PBE0-D3(BJ)/SMD//B3LYP-D4 predicts that Si–Si bond cleavage in the silicon cluster model Si(OH)3-SiH3 by OH⁻ in the presence of N(CH3)4⁺ in aqueous solution (associative route in 1 M pre-associated etchant with 3 extra explicit solvent waters) (remark: this method missed its lab check; the change with temperature is unreliable) has a base-10 logarithm of the per-bond Eyring rate in s⁻¹ at 80 °C and a pre-associated etchant concentration of 1 mol L⁻¹ of 4.1.
r²SCAN-D4/SMD//B3LYP-D4 gives the aqueous cleavage of the Si-N bond of Si(OH)3-NHSiF3 (a cluster model of silicon nitride) by acid hydrolysis with H3O⁺ (3 further explicit waters, etchant at 1 mol/L, associative path) (remark: this method missed its lab check; the change with temperature is unreliable; probably too high, as the hydronium must stay beside the bond; ωB97M-V's Si-N barriers are far below those from measured etch rates) a common logarithm of the transition-state theory (TST) rate per bond per second in 1 molar etchant at 80 °C of -0.2 and a common logarithm of the transition-state theory (TST) rate per bond per second in 1 molar etchant at 160 °C of 0.5.
PBE0-D3(BJ)/SMD//B3LYP-D4 gives Si-Si cleavage by OH⁻(aq) in SiGe modeled as the SiH2(OH)-Si(SiH3)2GeH3 cluster (associative attack at 1 molar etchant, with 3 more water molecules included explicitly) (remark: this method missed its lab check; the change with temperature is unreliable) a common logarithm of the transition-state theory (TST) rate per bond per second in 1 molar etchant at 80 °C of 3.6.
LC-ωPBE-D3(BJ)/SMD//B3LYP-D4 gives the Si-N cleavage reaction in silicon nitride wet etching by aqueous HF2⁻ (model cluster Si(NH2)F2-NH2) (associative attack at 1 molar etchant, with 3 more water molecules included explicitly) (remark: this method missed its lab check; the change with temperature is unreliable; ωB97M-V's Si-N barriers are far below those from measured etch rates) a common logarithm of the transition-state theory (TST) rate per bond per second in 1 molar etchant at 80 °C of 5.0.
LC-ωPBE-D3(BJ)/SMD//B3LYP-D4 predicts that the aqueous cleavage of the Si-Ge bond of Si(GeH3)(OH)2-GeH3 (a cluster model of SiGe) by HF with H3O⁺ (3 further explicit waters, etchant at 1 mol/L, its parts already together, associative path) (remark: this method missed its lab check; the change with temperature is unreliable; ωB97M-V's barriers for Ge and SiGe are far above those from measured etch rates) has a base-10 logarithm of the per-bond Eyring rate in s⁻¹ at 80 °C and a pre-associated etchant concentration of 1 mol L⁻¹ of -3.1.
LC-ωPBE-D3(BJ)/SMD//B3LYP-D4 predicts that the aqueous oxidation of the Si-Si bond of SiH2(OH)-SiH2PH2 (a cluster model of phosphorus-doped silicon) by H2O2 (reactants plus 3 explicit H2O, etchant conc. 1 M, multistep oxidative route) (remark: this method missed its lab check; the change with temperature is unreliable) has a common logarithm of the transition-state theory (TST) rate per bond per second in 1 molar etchant at 80 °C of -5.1.
LC-ωPBE-D3(BJ)/SMD//B3LYP-D4 predicts that aq. HO2⁻ oxidation of Ga(OH)2(H2O)-PH2 (Ga-P bond, cluster model for GaP) (reactants plus 3 explicit H2O, etchant conc. 1 M, multistep oxidative route) (remark: this method missed its lab check; the change with temperature is unreliable; B3LYP-D4 and ωB97M-V disagree, so the saddle may be misplaced; the metal has fewer neighbors than in many solids, so may react far more easily than its film; the metal may hold too few waters; ωB97M-V's barriers on metals are below measured ones) has a common logarithm of the transition-state theory (TST) rate per bond per second in 1 molar etchant at 80 °C of -5.3.
DLPNO-CCSD(T)/CBS//B3LYP-D4 plus ωB97M-V/SMD solvation gives the hydrolysis of the Si-Si bond in Si(SiH3)2(OH)-SiH3 (a cluster model of silicon) in aqueous solution (no further explicit waters, etchant at 1 mol/L, direct path with no adduct) (remark: this method missed its lab check; the change with temperature is unreliable) a log10 of the reaction rate per bond in 1/s from the Eyring equation for pure water at 80 °C of -11.7 and a log10 of the reaction rate per bond in 1/s from the Eyring equation for pure water at 160 °C of -8.0.
LC-ωPBE-D3(BJ)/SMD//B3LYP-D4 predicts that HF-mediated Ge–Si bond scission in the SiGe model cluster Ge(GeH3)2(OH)-SiH3 in water (3 extra explicit H2O, [etchant] = 1 M, direct route, no adduct) (remark: this method missed its lab check; the change with temperature is unreliable; ωB97M-V's barriers for Ge and SiGe are far above those from measured etch rates) has a common logarithm of the transition-state theory (TST) rate per bond per second in 1 molar etchant at 80 °C of -12.8.
PBE0-D3(BJ)/SMD//B3LYP-D4 gives the aqueous cleavage of the Ga-O bond of Ga(OH)2(H2O)-OZn(OH)(H2O)2 (a cluster model of an oxide of In, Ga, Zn or Sn, such as IGZO or ITO) by H2O2 (keeping its O-O bond) (3 additional explicit waters, etchant concentration 1 mol/L, via initial coordination of the entering group to the metal) (remark: this method missed its lab check; the change with temperature is unreliable; the metal has fewer neighbors than in many solids, so may react far more easily than its film; the metal may hold too few waters; ωB97M-V's barriers on metals are below measured ones; forms with a further bridge, which can be much lower, were left out) a common logarithm of the transition-state theory (TST) rate per bond per second in 1 molar etchant at 80 °C of 4.8.
r²SCAN-D4/SMD//B3LYP-D4 predicts that aqueous acidic Si–N hydrolysis in a silicon nitride cluster model (ring Si(OH)2NH(SiH2NH)2, site Si(OH)2-NH, acid H3O⁺) (associative attack at 1 molar etchant, with 3 more water molecules included explicitly) (remark: this method missed its lab check; the change with temperature is unreliable; ωB97M-V's Si-N barriers are far below those from measured etch rates) has a common logarithm of the transition-state theory (TST) rate per bond per second in 1 molar etchant at 80 °C of 5.4 and a common logarithm of the transition-state theory (TST) rate per bond per second in 1 molar etchant at 160 °C of 4.6.
r²SCAN-D4/SMD//B3LYP-D4 gives HF-mediated Sc–O bond scission in the Sc2O3 model cluster ScF2(H2O)-OSc(OH)2(H2O) in water (3 additional explicit waters, etchant concentration 1 mol/L, via initial coordination of the entering group to the metal) (remark: this method missed its lab check; the change with temperature is unreliable; rough, as its top isn't a saddle; the metal has fewer neighbors than in many solids, so may react far more easily than its film; the metal may hold too few waters; ωB97M-V's barriers on metals are below measured ones; forms with a further bridge, which can be much lower, were left out) a common logarithm of the transition-state theory (TST) rate per bond per second in 1 molar etchant at 80 °C of 6.2.
ωB97M-V/C-PCM//B3LYP-D4 predicts that the cleavage of the Sc–N bond by aqueous F⁻ in the Sc(OH)2(H2O)-NHSc(OH)2(H2O) cluster model of ScN (3 additional explicit waters, etchant concentration 1 mol/L, via initial coordination of the entering group to the metal) (remark: this method missed its lab check; the change with temperature is unreliable; the metal has fewer neighbors than in many solids, so may react far more easily than its film; the metal may hold too few waters; ωB97M-V's barriers on metals are below measured ones; forms with a further bridge, which can be much lower, were left out) has a common logarithm of the transition-state theory (TST) rate per bond per second in 1 molar etchant at 80 °C of 4.8.
r²SCAN-D4/SMD//B3LYP-D4 gives the aqueous cleavage of the Sn-O bond of Sn(OH)3-OZn(OH)(H2O)2 (a cluster model of an oxide of In, Ga, Zn or Sn, such as IGZO or ITO) by HF2⁻ (3 additional explicit waters, etchant concentration 1 mol/L, via initial coordination of the entering group to the metal) (remark: this method missed its lab check; the change with temperature is unreliable; the metal has fewer neighbors than in many solids, so may react far more easily than its film; the metal may hold too few waters; ωB97M-V's barriers on metals are below measured ones; forms with a further bridge, which can be much lower, were left out) a common logarithm of the transition-state theory (TST) rate per bond per second in 1 molar etchant at 80 °C of 3.2.
ωB97M-V/C-PCM//B3LYP-D4 gives the aqueous cleavage of the Si-N bond of SiF3-NH2 (a cluster model of silicon nitride) by OH⁻ (3 further explicit waters, etchant at 1 mol/L, associative path) (remark: this method missed its lab check; the change with temperature is unreliable; ωB97M-V's Si-N barriers are far below those from measured etch rates) a common logarithm of the transition-state theory (TST) rate per bond per second in 1 molar etchant at 80 °C of 6.1.
r²SCAN-D4/SMD//B3LYP-D4 gives HF-mediated Si–C bond scission in the SiCN model cluster Si(NH2)3-CH2SiH3 in water (associative attack at 1 molar etchant, with 3 more water molecules included explicitly) (remark: this method missed its lab check; the change with temperature is unreliable; probably overstates the barrier, as another protonated group would leave first) a common logarithm of the transition-state theory (TST) rate per bond per second in 1 molar etchant at 80 °C of -5.1.
PBE0-D3(BJ)/SMD//B3LYP-D4 predicts that the aqueous cleavage of the Si-O bond of Si(NH2)3-OSiH3 (a cluster model of silicon oxynitride) by HF2⁻ (3 further explicit waters, etchant at 1 mol/L, associative path) (remark: this method missed its lab check; the change with temperature is unreliable; probably overstates the barrier, as another protonated group would leave first) has a common logarithm of the transition-state theory (TST) rate per bond per second in 1 molar etchant at 80 °C of 0.8.
LC-ωPBE-D3(BJ)/SMD//B3LYP-D4 gives the aqueous cleavage of the Si-O bond of Si(OH)2-O in the ring Si(OH)2O(Si(OH)2O)2 (a cluster model of strained SiO2) by HF2⁻ (associative attack at 1 molar etchant, with 3 more water molecules included explicitly) (remark: this method missed its lab check; the change with temperature is unreliable) a common logarithm of the transition-state theory (TST) rate per bond per second in 1 molar etchant at 80 °C of 5.5.
LC-ωPBE-D3(BJ)/SMD//B3LYP-D4 predicts that peracetic acid-mediated oxidation of the Ge–H bond of GeH2(SiH3)-H (a molecular model of SiGe) in water (one-step oxidation, [etchant] = 1 M, 3 extra explicit H2O) (remark: this method missed its lab check; the change with temperature is unreliable; B3LYP-D4 and ωB97M-V disagree, so the saddle may be misplaced; ωB97M-V's barriers for Ge and SiGe are far above those from measured etch rates) has a common logarithm of the transition-state theory (TST) rate per bond per second in 1 molar etchant at 80 °C of -11.2.
LC-ωPBE-D3(BJ)/SMD//B3LYP-D4 gives the aqueous cleavage of the Hf-O bond of Hf(OH)3-OZr(OH)3 (a cluster model of doped or mixed HfO2) by HF2⁻ (3 additional explicit waters, etchant concentration 1 mol/L, via initial coordination of the entering group to the metal) (remark: this method missed its lab check; the change with temperature is unreliable; the metal has fewer neighbors than in many solids, so may react far more easily than its film; the metal may hold too few waters; ωB97M-V's barriers on metals are below measured ones; forms with a further bridge, which can be much lower, were left out) a common logarithm of the transition-state theory (TST) rate per bond per second in 1 molar etchant at 80 °C of 4.5.
LC-ωPBE-D3(BJ)/SMD//B3LYP-D4 gives the aqueous cleavage of the Si-O bond of Si(NHSiH3)(OSiH3)(OH)-OSiH3 (a cluster model of silicon oxynitride) by water (3 further explicit waters, in pure water, associative path) (remark: this method missed its lab check; the change with temperature is unreliable) a log10 of the reaction rate per bond in 1/s from the Eyring equation for pure water at 80 °C of -0.8 and a log10 of the reaction rate per bond in 1/s from the Eyring equation for pure water at 160 °C of -0.2.
LC-ωPBE-D3(BJ)/SMD//B3LYP-D4 predicts that the aqueous cleavage of the Ge-O bond of Ge(OH)3-OGe(OH)3 (a cluster model of GeO2) by acetic acid (3 further explicit waters, etchant at 1 mol/L, associative path) (remark: this method missed its lab check; the change with temperature is unreliable) has a common logarithm of the transition-state theory (TST) rate per bond per second in 1 molar etchant at 80 °C of 3.4.
LC-ωPBE-D3(BJ)/SMD//B3LYP-D4 gives the aqueous-phase H2O2 oxidation of the Si-Si bond in a Si(GeH3)2(OH)-SiH3 cluster representing SiGe (reactants plus 3 explicit H2O, etchant conc. 1 M, multistep oxidative route) (remark: this method missed its lab check; the change with temperature is unreliable) a common logarithm of the transition-state theory (TST) rate per bond per second in 1 molar etchant at 80 °C of -8.8.
LC-ωPBE-D3(BJ)/SMD//B3LYP-D4 gives the aqueous cleavage of the Si-C bond of Si(CH2SiH3)(OH)2-CH2SiH3 (a cluster model of SiC or SiCO) by OH⁻ (3 further explicit waters, etchant at 1 mol/L, associative path) (remark: this method missed its lab check; the change with temperature is unreliable) a common logarithm of the transition-state theory (TST) rate per bond per second in 1 molar etchant at 80 °C of -6.7.
LC-ωPBE-D3(BJ)/SMD//B3LYP-D4 predicts that the aqueous cleavage of the Si-Si bond of Si(OH)-Si across the dimer of a nine-atom cage cut from Si(100) and capped with H (a cluster model of silicon) by F⁻ (associative attack at 1 molar etchant, with 3 more water molecules included explicitly) (remark: this method missed its lab check; the change with temperature is unreliable) has a common logarithm of the transition-state theory (TST) rate per bond per second in 1 molar etchant at 80 °C of -0.5.
PBE0-D3(BJ)/SMD//B3LYP-D4 gives the oxidation of the Si–Ge bond in the SiGe cluster model SiH2(GeH3)-GeH3 by H2SO5 in aqueous solution (3 additional explicit water molecules, 1 M preassociated etchant, single-step oxidation) (remark: this method missed its lab check; the change with temperature is unreliable; ωB97M-V's barriers for Ge and SiGe are far above those from measured etch rates) a base-10 logarithm of the per-bond Eyring rate in s⁻¹ at 80 °C and a pre-associated etchant concentration of 1 mol L⁻¹ of -5.4 and a base-10 logarithm of the per-bond Eyring rate in s⁻¹ at 130 °C and a pre-associated etchant concentration of 1 mol L⁻¹ of -4.2.
PBE0-D3(BJ)/SMD//B3LYP-D4 predicts that the attack of OH⁻ in water that breaks the Si-Si bond of Si(OSiH3)3-SiH3 (a model cluster for native-oxide-covered silicon) (associative attack at 1 molar etchant, with 3 more water molecules included explicitly) (remark: this method missed its lab check; the change with temperature is unreliable) has a common logarithm of the transition-state theory (TST) rate per bond per second in 1 molar etchant at 80 °C of 4.2.
PBE0-D3(BJ)/SMD//B3LYP-D4 gives the aqueous cleavage of the Si-Cl bond of Si(SiH3)3-Cl (a cluster model of silicon after a halogen's etch) by HO2⁻ (keeping its O-O bond) (associative attack at 1 molar etchant, with 3 more water molecules included explicitly) (remark: this method missed its lab check; the change with temperature is unreliable; rough, as its top isn't a saddle) a common logarithm of the transition-state theory (TST) rate per bond per second in 1 molar etchant at 80 °C of 5.4.
ωB97M-V/C-PCM//B3LYP-D4 gives the wet-etch step in which aqueous HF2⁻ breaks the Si-Ge bond of the SiGe cluster model SiH(SiH3)2-GeH3 (associative attack at 1 molar etchant, with 3 more water molecules included explicitly) (remark: this method missed its lab check; the change with temperature is unreliable; a lower path may exist; ωB97M-V's barriers for Ge and SiGe are far above those from measured etch rates) a common logarithm of the transition-state theory (TST) rate per bond per second in 1 molar etchant at 80 °C of -4.7.
ωB97M-V/C-PCM//B3LYP-D4 gives the splitting of the Si–Si bond of the SiGe model cluster SiH2(OH)-Si(GeH3)3 with water as both reactant and solvent (3 additional explicit water molecules, pure water, direct pathway without an adduct) (remark: this method missed its lab check; the change with temperature is unreliable) a log10 of the reaction rate per bond in 1/s from the Eyring equation for pure water at 80 °C of -2.6 and a log10 of the reaction rate per bond in 1/s from the Eyring equation for pure water at 160 °C of -1.5.
PBE0-D3(BJ)/SMD//B3LYP-D4 gives the aqueous oxidation of the Si-H bond of Si(OH)-H on an edge of a ten-atom cage cut from silicon and capped with H, as on a (100) face (a cluster model of silicon) by peracetic acid (3 further explicit waters, etchant at 1 mol/L, multistep oxidation) (remark: this method missed its lab check; the change with temperature is unreliable) a common logarithm of the transition-state theory (TST) rate per bond per second in 1 molar etchant at 80 °C of -1.0.
ωB97M-V/C-PCM//B3LYP-D4 predicts that H3PO4-induced Si–O bond scission in Si(CH3)(OH)2–OSiH3 (low-k OSG cluster model) in water (associative attack at 1 molar etchant, with 3 more water molecules included explicitly) (remark: this method missed its lab check; the change with temperature is unreliable) has a common logarithm of the transition-state theory (TST) rate per bond per second in 1 molar etchant at 80 °C of -1.7 and a common logarithm of the transition-state theory (TST) rate per bond per second in 1 molar etchant at 160 °C of -1.0.